DFT results

formula  system  method  remark  result
AlN(0001) with 0.75 ML NH2 + 0.25 ML NH3 on the surface Al atoms  acetylacetone (enol) adsorbed, 1.00 nm² cell  transition-state theory on optB88-vdW//r2SCAN+rVV10  not checked against measurements; the polar slab has an unscreened field  Arrhenius activation energy of molecular desorption (250 °C) 0.61 eV; log10 of the rate constant of molecular desorption in s⁻¹ (150 °C) 9.6; log10 of the rate constant of molecular desorption in s⁻¹ (250 °C) 11.0; log10 of the rate constant of molecular desorption in s⁻¹ (350 °C) 11.9; log10 of the rate constant of molecular desorption in s⁻¹ (450 °C) 12.5
bare Mo(110) slab  tetrakis(dimethylamido)molybdenum adsorbed on a full inhibitor layer of acetic acid (bound by AcOH → C2H3O* + O* + ½ H2; 3.9 per nm²), 1.54 nm² cell  transition-state theory on r2SCAN+rVV10  not checked against measurements; the adsorbed precursor is ionized, so this holds only at about one per cell; with estimated vibrations  Arrhenius activation energy of molecular desorption (250 °C) 1.09 eV; log10 of the prefactor of molecular desorption in s⁻¹ (250 °C) 18.6; log10 of the rate constant of molecular desorption in s⁻¹ (150 °C) 5.6; log10 of the rate constant of molecular desorption in s⁻¹ (250 °C) 8.1; log10 of the rate constant of molecular desorption in s⁻¹ (350 °C) 9.8
non-crystalline SiO2 with 4.1 surface OH groups per square nanometer  bis(cyclopentadienyl)dimethylhafnium adsorbed on a full inhibitor layer of trimethoxy(propyl)silane (bound by Si(nPr)(OMe)3 + H* → SiC5H13O2* + CH4O; 2.8 per nm²), less one molecule per cell,, 1.45 nm² cell  transition-state theory on optB88-vdW//r2SCAN+rVV10  not checked against measurements; one patch of a glass that a learned potential made; the slab has a lower form; with estimated vibrations  Arrhenius activation energy of molecular desorption (250 °C) 0.96 eV; log10 of the rate constant of molecular desorption in s⁻¹ (150 °C) 6.4; log10 of the rate constant of molecular desorption in s⁻¹ (250 °C) 8.6; log10 of the rate constant of molecular desorption in s⁻¹ (350 °C) 10.1
non-crystalline TiO2 with 4.1 surface OH groups per square nanometer  MoCl5 adsorbed on a full inhibitor layer of butanethiol (bound by BuSH + OH* → C4H9S* + H2O; 2.7 per nm²), 1.46 nm² cell  transition-state theory on r2SCAN+rVV10  not checked against measurements; one patch of a glass that a learned potential made; with estimated vibrations  Arrhenius activation energy of molecular desorption (400 °C) 1.53 eV; log10 of the prefactor of molecular desorption in s⁻¹ (400 °C) 18.6; log10 of the rate constant of molecular desorption in s⁻¹ (250 °C) 3.8; log10 of the rate constant of molecular desorption in s⁻¹ (400 °C) 7.1; log10 of the rate constant of molecular desorption in s⁻¹ (550 °C) 9.2
bare W(110) slab  NH3 adsorbed on a full inhibitor layer of aniline (bound by aniline → C6H6N* + ½ H2; 2.0 per nm²), 1.48 nm² cell  transition-state theory on optB88-vdW//r2SCAN+rVV10  r2SCAN+rVV10 missed its lab check on layers' densities and losses; the reference surface relaxed to a lower form  Arrhenius activation energy of molecular desorption (250 °C) 0.58 eV; log10 of the rate constant of molecular desorption in s⁻¹ (150 °C) 9.6; log10 of the rate constant of molecular desorption in s⁻¹ (250 °C) 10.9; log10 of the rate constant of molecular desorption in s⁻¹ (350 °C) 11.8; log10 of the rate constant of molecular desorption in s⁻¹ (450 °C) 12.4
amorphous Si3N4 with 4.3 NH2 and 4.3 NH per nm²  HfCl4 adsorbed on a full inhibitor layer of acetylacetone (enol) (bound by Hacac + NH2* → C5H7O2* + NH3; 3.4 per nm²), less one molecule per cell,, 1.16 nm² cell  transition-state theory on ωB97M-V//r2SCAN+rVV10  not checked against measurements; one patch of a glass that a learned potential made; the slab has a lower form; with estimated vibrations  Arrhenius activation energy of molecular desorption (250 °C) 1.56 eV; log10 of the rate constant of molecular desorption in s⁻¹ (150 °C) 0.2; log10 of the rate constant of molecular desorption in s⁻¹ (250 °C) 3.7; log10 of the rate constant of molecular desorption in s⁻¹ (350 °C) 6.1
non-crystalline Al2O3 with 7.2 surface OH groups per square nanometer  SnCl4 adsorbed, 1.11 nm² cell  transition-state theory on HSE06-D3(BJ)//r2SCAN+rVV10  not checked against measurements; one patch of a glass that a learned potential made; the slab has a lower form  Arrhenius activation energy of molecular desorption (250 °C) 1.53 eV; log10 of the rate constant of molecular desorption in s⁻¹ (150 °C) -0.5; log10 of the rate constant of molecular desorption in s⁻¹ (250 °C) 3.0; log10 of the rate constant of molecular desorption in s⁻¹ (350 °C) 5.3; log10 of the rate constant of molecular desorption in s⁻¹ (450 °C) 7.0
Cu2O(100) slab with 5.6 bridge-bonded OH per nm² (native Cu oxide model)  bis(cyclopentadienyl)cobalt adsorbed, 1.43 nm² cell  transition-state theory on HSE06-D3(BJ)//r2SCAN+rVV10  not checked against measurements  Arrhenius activation energy of molecular desorption (250 °C) 0.73 eV; log10 of the rate constant of molecular desorption in s⁻¹ (150 °C) 8.2; log10 of the rate constant of molecular desorption in s⁻¹ (250 °C) 9.9; log10 of the rate constant of molecular desorption in s⁻¹ (350 °C) 11.0; log10 of the rate constant of molecular desorption in s⁻¹ (450 °C) 11.8
clean (110)-oriented NiAl surface  MoCl5 adsorbed, 0.92 nm² cell  transition-state theory on optB88-vdW//r2SCAN+rVV10  not checked against measurements  Arrhenius activation energy of molecular desorption (250 °C) 3.12 eV; log10 of the rate constant of molecular desorption in s⁻¹ (150 °C) -19.4; log10 of the rate constant of molecular desorption in s⁻¹ (250 °C) -12.3; log10 of the rate constant of molecular desorption in s⁻¹ (350 °C) -7.4; log10 of the rate constant of molecular desorption in s⁻¹ (450 °C) -4.0
bare amorphous HfO2 surface  (dimethylamino)trimethylsilane adsorbed, 1.19 nm² cell  transition-state theory on ωB97M-V//r2SCAN+rVV10  not checked against measurements; one patch of a glass that a learned potential made  Arrhenius activation energy of molecular desorption (250 °C) 1.77 eV; log10 of the rate constant of molecular desorption in s⁻¹ (150 °C) -2.1; log10 of the rate constant of molecular desorption in s⁻¹ (250 °C) 2.0; log10 of the rate constant of molecular desorption in s⁻¹ (350 °C) 4.7; log10 of the rate constant of molecular desorption in s⁻¹ (450 °C) 6.7
non-crystalline Ta2O5 with 4.7 surface OH groups per square nanometer  dichlorobis(cyclopentadienyl)hafnium adsorbed, 1.27 nm² cell  transition-state theory on ωB97M-V//r2SCAN+rVV10  not checked against measurements; one patch of a glass that a learned potential made; the slab has a lower form  Arrhenius activation energy of molecular desorption (250 °C) 1.50 eV; log10 of the rate constant of molecular desorption in s⁻¹ (150 °C) 0.5; log10 of the rate constant of molecular desorption in s⁻¹ (250 °C) 3.9; log10 of the rate constant of molecular desorption in s⁻¹ (350 °C) 6.2; log10 of the rate constant of molecular desorption in s⁻¹ (450 °C) 7.9
hydroxylated monoclinic ZrO2(-111), with 4.5 bridging OH per nm²  MoO2Cl2 adsorbed on a full inhibitor layer of aniline (bound by aniline + OH* → C6H6N* + H2O; 2.3 per nm²), less one molecule per cell,, 1.33 nm² cell  transition-state theory on r2SCAN+rVV10  not checked against measurements; with estimated vibrations  Arrhenius activation energy of molecular desorption (400 °C) 2.09 eV; log10 of the prefactor of molecular desorption in s⁻¹ (400 °C) 18.7; log10 of the rate constant of molecular desorption in s⁻¹ (250 °C) -1.5; log10 of the rate constant of molecular desorption in s⁻¹ (400 °C) 3.0; log10 of the rate constant of molecular desorption in s⁻¹ (550 °C) 5.9
TiN(111), with a full layer of O in the places of the next N, and H on one O in three  tetrakis(dimethylamido)hafnium adsorbed, 0.93 nm² cell  transition-state theory on r2SCAN+rVV10  not checked against measurements; a lower, reacted state exists  Arrhenius activation energy of molecular desorption (250 °C) 0.55 eV; log10 of the prefactor of molecular desorption in s⁻¹ (250 °C) 18.2; log10 of the rate constant of molecular desorption in s⁻¹ (150 °C) 11.6; log10 of the rate constant of molecular desorption in s⁻¹ (250 °C) 12.9
wurtzite CoO(0001) with 5.7 bridging OH per nm² (a model of cobalt's native oxide)  HfCl4 adsorbed on a full inhibitor layer of acetylacetone (enol) (bound by Hacac + OH* → C5H7O2* + H2O; 2.8 per nm²), 1.40 nm² cell  transition-state theory on r2SCAN+rVV10  not checked against measurements; with estimated vibrations  Arrhenius activation energy of molecular desorption (250 °C) 2.19 eV; log10 of the prefactor of molecular desorption in s⁻¹ (250 °C) 17.9; log10 of the rate constant of molecular desorption in s⁻¹ (150 °C) -8.1; log10 of the rate constant of molecular desorption in s⁻¹ (250 °C) -3.2; log10 of the rate constant of molecular desorption in s⁻¹ (350 °C) 0.2
bare Cu(111) slab  HfCl4 adsorbed on a full inhibitor layer of methanesulfonic acid (bound by MeSO3H → CH3SO3* + ½ H2; 5.4 per nm²), less one molecule per cell,, 1.48 nm² cell  transition-state theory on rev-vdW-DF2//r2SCAN+rVV10  not checked against measurements; the inhibitors move aside, over an unknown barrier; the reference layer relaxed to a lower form; with estimated vibrations  Arrhenius activation energy of molecular desorption (250 °C) 1.79 eV; log10 of the rate constant of molecular desorption in s⁻¹ (150 °C) -4.5; log10 of the rate constant of molecular desorption in s⁻¹ (250 °C) -0.4; log10 of the rate constant of molecular desorption in s⁻¹ (350 °C) 2.4
bare C54-TiSi2(001)  MoO2Cl2 adsorbed on a full inhibitor layer of butanethiol (bound by BuSH → C4H9S* + H*; 5.1 per nm²), 1.57 nm² cell  transition-state theory on r2SCAN+rVV10  not checked against measurements; the slab has a lower form; with estimated vibrations  Arrhenius activation energy of molecular desorption (400 °C) 0.54 eV; log10 of the prefactor of molecular desorption in s⁻¹ (400 °C) 16.4; log10 of the rate constant of molecular desorption in s⁻¹ (250 °C) 11.2; log10 of the rate constant of molecular desorption in s⁻¹ (400 °C) 12.4; log10 of the rate constant of molecular desorption in s⁻¹ (550 °C) 13.1
bare Pt(111) slab  MoCl5 adsorbed on a full inhibitor layer of 3-hexyne (bound by hexyne → C6H9* + ½ H2; 3.0 per nm²), less one molecule per cell,, 1.67 nm² cell  transition-state theory on rev-vdW-DF2//r2SCAN+rVV10  not checked against measurements; with estimated vibrations  Arrhenius activation energy of molecular desorption (400 °C) 1.45 eV; log10 of the rate constant of molecular desorption in s⁻¹ (250 °C) 4.2; log10 of the rate constant of molecular desorption in s⁻¹ (400 °C) 7.3; log10 of the rate constant of molecular desorption in s⁻¹ (550 °C) 9.3
Si(100)-(2×1), with one H on each dimer atom  bis(2,4-dimethylpentadienyl)ruthenium adsorbed, 1.18 nm² cell  transition-state theory on HSE06-D3(BJ)//r2SCAN+rVV10  not checked against measurements; crowded by its periodic images  Arrhenius activation energy of molecular desorption (250 °C) 0.62 eV; log10 of the rate constant of molecular desorption in s⁻¹ (150 °C) 10.0; log10 of the rate constant of molecular desorption in s⁻¹ (250 °C) 11.4; log10 of the rate constant of molecular desorption in s⁻¹ (350 °C) 12.4; log10 of the rate constant of molecular desorption in s⁻¹ (450 °C) 13.0
clean Ge(100)-p(2×2) with buckled dimers  GeCl4 adsorbed, 1.28 nm² cell  transition-state theory on HSE06-D3(BJ)//r2SCAN+rVV10  not checked against measurements  Arrhenius activation energy of molecular desorption (250 °C) 0.54 eV; log10 of the rate constant of molecular desorption in s⁻¹ (150 °C) 9.2; log10 of the rate constant of molecular desorption in s⁻¹ (250 °C) 10.5; log10 of the rate constant of molecular desorption in s⁻¹ (350 °C) 11.3; log10 of the rate constant of molecular desorption in s⁻¹ (450 °C) 11.9
amorphous MoO3 with 4.1 OH per nm² (a model of molybdenum's native oxide)  tricarbonyl(1,3-cyclohexadiene)ruthenium adsorbed, 1.46 nm² cell  transition-state theory on rev-vdW-DF2//r2SCAN+rVV10  not checked against measurements; an electron probably moves on adsorption; one patch of a glass that a learned potential made  Arrhenius activation energy of molecular desorption (250 °C) 0.78 eV; log10 of the rate constant of molecular desorption in s⁻¹ (150 °C) 8.9; log10 of the rate constant of molecular desorption in s⁻¹ (250 °C) 10.7; log10 of the rate constant of molecular desorption in s⁻¹ (350 °C) 11.9; log10 of the rate constant of molecular desorption in s⁻¹ (450 °C) 12.7
amorphous WO3 with 4.1 OH/nm² (model of the native oxide on W)  bis(ethylcyclopentadienyl)ruthenium adsorbed on a full inhibitor layer of butylphosphonic acid (bound by BuPO3H2 + OH* → PC4H10O3* + H2O; 1.4 per nm²), 1.46 nm² cell  transition-state theory on r2SCAN+rVV10  not checked against measurements; its electronic state is in doubt; one patch of a glass that a learned potential made; with estimated vibrations  Arrhenius activation energy of molecular desorption (250 °C) 0.94 eV; log10 of the prefactor of molecular desorption in s⁻¹ (250 °C) 18.2; log10 of the rate constant of molecular desorption in s⁻¹ (150 °C) 7.0; log10 of the rate constant of molecular desorption in s⁻¹ (250 °C) 9.2; log10 of the rate constant of molecular desorption in s⁻¹ (350 °C) 10.6
bare Ru(0001)  (benzene)(1,3-cyclohexadiene)ruthenium adsorbed on a full inhibitor layer of bis(dimethylamino)dimethylsilane (bound by SiMe2(NMe2)2 → SiC6H17N2* + ½ H2; 1.9 per nm²), less one molecule per cell,, 1.57 nm² cell  transition-state theory on rev-vdW-DF2//r2SCAN+rVV10  not checked against measurements; with estimated vibrations  Arrhenius activation energy of molecular desorption (250 °C) 1.78 eV; log10 of the rate constant of molecular desorption in s⁻¹ (150 °C) -3.1; log10 of the rate constant of molecular desorption in s⁻¹ (250 °C) 1.0; log10 of the rate constant of molecular desorption in s⁻¹ (350 °C) 3.7